Calculated properties

orthorhombic GeSi<sub>3</sub>C<sub>3</sub>Sn [Pmm2], under uniaxial strain of +3% in the [100] direction by PBE => longest distance from Si to its first shell of neighbours 1.951 Å, mean transverse strain -0.676 %
PtNiGeSi [P21/m], -2.25% biaxial strain in the (100) plane by PBE => longest distance from Si to its first shell of neighbours 2.462 Å, strain normal to the (100) plane 2.728 %
PdNiSi2 [Pmn21], -0.5% biaxial strain in the (100) plane by PBE => longest distance from Si to its first shell of neighbours 2.720 Å, strain normal to the (100) plane 0.719 %
orthorhombic NbW<sub>3</sub>Si<sub>8</sub> [Cmmm] by PBEsol => longest distance from Si to its first shell of neighbours 2.648 Å
orthorhombic silicon disulfide, at a pressure of 8 GPa by PBE+D3(BJ) => longest distance from Si to its first shell of neighbours 2.113 Å, change in volume -22.41 %
monoclinic TiGeSi [C2/c], under biaxial strain of +1.6% in the (001) plane by PBEsol => longest distance from Si to its first shell of neighbours 2.867 Å, strain normal to the (001) plane -0.466 %
orthorhombic Y<sub>2</sub>AlSi<sub>2</sub> [Immm], under biaxial strain of -0.75% in the (001) plane by r2SCAN => longest distance from Si to its first shell of neighbours 2.602 Å, strain normal to the (001) plane 0.437 %
monoclinic ordered Ge<sub>0.5</sub>Si<sub>0.5</sub>O<sub>2</sub> [P2<sub>1</sub>], at a pressure of 4 GPa by r2SCAN => longest distance from Si to its first shell of neighbours 1.624 Å, change in volume -12.14 %
orthorhombic ordered Sn<sub>0.5</sub>Ge<sub>0.25</sub>Si<sub>0.25</sub> [Pmm2] by PBEsol => longest distance from Si to its first shell of neighbours 2.598 Å
orthorhombic ordered Zr<sub>0.5</sub>Ti<sub>0.5</sub>Si [Pmn2<sub>1</sub>], under biaxial strain of +2.4% in the (001) plane by PBE => longest distance from Si to its first shell of neighbours 2.966 Å, strain normal to the (001) plane -1.210 %
monoclinic TaVMoSi<sub>6</sub> [P2], under biaxial strain of -2.4% in the (001) plane by PBE => longest distance from Si to its first shell of neighbours 3.239 Å, strain normal to the (001) plane 1.321 %
monoclinic CoNiGeSi [P2<sub>1</sub>], under biaxial strain of -3% in the (010) plane by PBEsol (remark: doubtful) => longest distance from Si to its first shell of neighbours 2.841 Å